[RPBE + a Boltzmann size-effect model] Ag5Ba (P6/mmm), monocrystalline, zero surface specularity, mean over crystallographic orientations (remark: not checked against measurements; its bulk resistivity comes from a calculation that missed its lab check): square-wire resistivity at 295 K (5 nm wide) = 65.4 μΩ cm, square-wire resistivity at 295 K (10 nm wide) = 45.7 μΩ cm, square-wire resistivity at 295 K (20 nm wide) = 35.7 μΩ cm, square-wire resistivity at 295 K (50 nm wide) = 30.0 μΩ cm